First-principles data

With r2SCAN with HSE06's shift, we obtain for amorphous Ge21S44Te35 (remark: a learned potential made the glass; this method failed a lab check: Tauc gap, between like materials) a calculated Tauc gap of 1.00 eV.

With r2SCAN with HSE06's shift, we obtain for melt-quenched amorphous Si0.65Al0.21Zr0.14O0.74N0.77 (remark: a learned potential made the glass) a calculated Tauc gap of 3.86 eV and a refractive index at 633 nm of 1.930.

Calculations on melt-quenched amorphous Sb33Ge30S37 with r2SCAN with HSE06's shift (remark: a learned potential made the glass; this method failed a lab check: Tauc gap, between like materials) yield a calculated Tauc gap of 0.421 eV.

With r2SCAN with HSE06's shift, we obtain for melt-quenched amorphous Sb22Ge16Te62 (remark: a learned potential made the glass; this method failed a lab check: Tauc gap, between like materials) a calculated Tauc gap of 0.517 eV.